First-principles data

Crystal & Method & Shortest Mo-F distance, centre to ligand [Å] & Longest Mo–F coordination distance at the Mo center [Å] & Mo-L bond length (L bound through O) [Å] & Central Mo atomic charge from intrinsic atomic orbitals [e] & Central-atom Mo charge from Bader charge analysis [e] \\
\hline
gaseous MoF5(OH) & PBE0-D3(BJ) & 1.828 & 1.843 & 1.825 & 2.28 & 3.25 \\